| crystal | symmetry | system | method | remark | result |
|---|---|---|---|---|---|
| H2O* → OH* + H* on Ru(0001) precovered with 6.9 CH3/nm² | - | slab area 1.02 × 10⁻¹⁴ cm² per cell | RPBE//rev-vdW-DF2 | the reactant is unbound in this method, so this means little | activation barrier from the adsorbed reactant 0.64 eV |
| adsorbate-free Pd (111) facet | - | C atom (bonded to O and 2 C, and to Pd of the surface; C-O 1.33 Å, C-C 1.47 to 1.53 Å, C-surface Pd 2.12 Å) of intact adsorbed hexafluoroacetylacetone (enol), areal coverage of 0.95 per square nanometer | r2SCAN on r2SCAN+rVV10 geometries | - | Bader charge of C (ground state) 0.70 e; Bader charge of C (with the core hole, counting its charge) -0.38 e; adsorbate's gain of Bader electrons with the core hole (which overstates the charge transfer) 0.92 |
| Re(0001) (clean surface) | - | ordered monolayer of the amine C18H39N (R-NH2 → RNH2*, R = octadecyl), 2-molecule cell, 4.36 molecules/nm² | rev-vdW-DF2 | this kind of calculation missed its lab check; such changes were mostly too negative | change in work function on coating -2.90 eV |
| monoclinic hafnium oxide | - | S–Sr complex (S_O–Sr_Hf), charge -1, spin 1/2, on the O site with 3 Hf at a mean 2.08 Å, about C1 symmetry, nucleus: O with 4 Hf at 2.14 to 2.29 Å, 2.91 Å from the atom with the most spin | r2SCAN on HSE06 geometries | this charge is never the stable one; in a test radical the isotropic part was over 25% off the all-electron value | isotropic ¹⁷O hyperfine coupling a -6.87 MHz; axial ¹⁷O hyperfine coupling b (A∥ = a + 2b) -2.39 MHz |
| alpha-alumina | R-3c | Ca–Ge complex (Ca_Al–Ge_Al), q = +2, S = 1, approximate C1 symmetry | PBEsol on HSE06 geometries | - | net spin on all the Al atoms -0.01 electrons; net spin on all the Ca atoms 0.03 electrons; net spin on all the Ge atoms 0.00 electrons; net spin on all the O atoms 1.98 electrons |
| HCO on the Si/Ti-terminated (0001) surface of Ti5Si3 | - | - | rev-vdW-DF2 | the program warned about an electronic state | net Bader charge on the adsorbate -1.67 e; work function change on adsorption (one adsorbate per 1.44 nm²) -0.16 eV; highest harmonic wavenumber of the adsorbate 3026 cm-1 |
| amorphous In-Ga-O with In:Ga = 1:2 | - | In atom (bonded to 5 O at 2.09 to 2.22 Å), no defects, quench #8 | HSE06 on r2SCAN geometries | such values missed their lab check, which had only other elements; a learned potential made the glass | quadrupole coupling C_Q of ¹¹⁵In -203 MHz |
| C substituting for Si at the metastable form of the coincidence interface of Si-terminated NiSi2(111) with O-terminated α-quartz SiO2(0001) | - | most stable site, one solute atom per 0.88 nm², matched at 7:4 surface cells, rotated by 19.1°, SiO2 strained by 2.4% and 2.4% | DFT-r2SCAN | an idealized interface, with no sites tried inside the SiO2; the partner has distorted; the clean interface may be only metastable | shortest C-Si distance from the solute 1.88 Å; shortest C-Ni distance from the solute 2.25 Å; Bader charge of the C solute -2.31 e; Voronoi volume of the C solute 12.5 Å³ |